| formula | space group | theory | remark | excess enthalpy over a mechanical mixture of Pnma Sb₂S₃ and Pnma P₂S₃ [meV/atom] |
|---|---|---|---|---|
| Sb₇PS₁₂ | Pm | PET-OMAD-S (machine-learned potential) | doubtful: it includes the strain energy of another functional's geometry | 16.44 |